First-principles data

With r2SCAN+rVV10, we obtain for oxygen vacancy near the a-SiO2/a-InGaZnO4 interface (model 2) (5.4 Å into the amorphous SiO2 from interface 1, total charge 0, reaction: Si-Si + H2S → Si-SH + H-Si) (remark: one path at one site in one model; an end point may not be fully relaxed; the path dips below its start; not checked against measurements) a reaction energy (final less initial state) of 0.40 eV. With HSE06 hybrid DFT, we obtain for a regular Al-O bond near the interface of Al2O3 on GaN(0001) (1.6 Å into the amorphous Al2O3 from interface 1, the Ga face, (0001), of GaN against Al2O3, total charge 0, reaction: Al-O + H2O → Al-OH + H-O) (remark: one path at one site in one model; the bonds that change differ from those named; not checked against measurements) a reaction energy (final less initial state) of 0.51 eV.